Computed values

RuCp2 adsorbed on hydroxylated tetragonal SrTiO3(001), SrO-ended, with 3.3 OH that bridge two Sr and 3.3 lattice OH per nm², associative (non-dissociative) adsorption at 0.83 nm⁻²
functional: r2SCAN+rVV10
remark: not checked against measurements; the real surface's reconstruction is left out; the surface is metastable, as it has a lower form
adsorption energy (negative if bound): -0.82 eV

inward migration of atomic oxygen at the (111) surface of palladium, 5.0 oxygen adatoms per square nanometer (3 per cell), all left on the surface but the most weakly bound, which moves from its best surface site to its best buried site no deeper than 2.15 Å
functional: r2SCAN+rVV10 on rescaled rev-vdW-DF2 geometries
remark: not checked against measurements
overall barrier (without zero-point energy): 1.19 eV

vacancy-compensated Er-doped Pca2₁ HfO$_{2}$, Er on 6.25% of cation sites and vacancies on 1.56% of O sites, lattice-matched to the polar phase's (111) plane under 0% biaxial strain, own minimum-energy orientation, cation disorder from a single Hf$_{30}$Er$_{2}$O$_{63}$ SQS
functional: HSE06 on r2SCAN+rVV10 geometries
remark: not checked against measurements; 4f levels left out
theoretical band gap (counting any defect levels): 4.93 eV

aqueous Ge–Ge bond scission in the Ge model cluster Ge(OH)$_{2}$F–GeH$_{3}$ by HF, 1 M etchant, 3 more waters treated explicitly, associative channel
functional: PBE0-D3(BJ)/SMD//B3LYP-D4
remark: this method missed its lab check; the change with temperature is unreliable; ωB97M-V's barriers for Ge and SiGe are far above those from measured etch rates
log10 of the Eyring rate per bond in s⁻¹ (80 °C, 1 mol/L of etchant): -13.9

bixbyite In$_{2}$O$_{3}$, Zn–vacancy defect pair ($\mathrm{Zn_{In}}$–$\mathrm{V_{In}}$), at In sites with 6 O neighbors (average 2.18 Å) and 6 O neighbors (average 2.19 Å), spin moment 3 μB in the +1 charge state and 2 μB in the 0 charge state
functional: DD-r2SCAN
remark: the same atoms are lower as another defect; the spin is unsure; the carrier changes its orbital on the way; the host also self-traps holes; from an extrapolated curve; such barriers missed their lab check, and real ones can be far lower
classical capture barrier from the configuration-coordinate curves (hole capture at charge 0): 0.02 eV

am-Ga$_{2}$O$_{3}$, O atom (bonded to 3 Ga; 2.43 Å from the defect) at interstitial H (charge +1; as a hydroxyl; nearest metals Ga at 2.4 Å, Ga at 2.4 Å, Ga at 2.5 Å, Ga at 2.5 Å and Ga at 2.6 Å)
functional: LAK on r2SCAN geometries
remark: such values missed their lab check; a learned potential made the glass
quadrupole coupling C_Q of ¹⁷O: 5.60 MHz

bare monoclinic-phase ZrO$_{2}$ (-111) substrate, F atom (bonded to C; one of 6 alike) of intact adsorbed octafluorocyclobutane, adsorption density 0.75 nm⁻²
functional: r2SCAN+rVV10
bond length F-C: 1.34 Å
height above the adsorbate-free surface's top heavy atom: 4.3 Å

cubic TaN in Fm-3m, (1 1 1) surface, asymmetric Ta/N-terminated (1×1) slab, 17.8 Å thick, cut across a 1.27 Å interlayer gap and relaxed, top Ta atom of the Ta face
functional: r²SCAN
remark: in r2SCAN the structure is unstable, or nearly so, even before it's strained; may depend on the slab's thickness; the slab may have begun to change phase, so it may depend on the thickness; the clean faces are a reconstruction, which may need heat to form; the slab has begun to turn into another phase
outward displacement from the bulk site: 0.16 Å
lateral displacement from the bulk site: 1.77 Å
Bader charge: 0.95 e
shortest Ta-N distance: 2.11 Å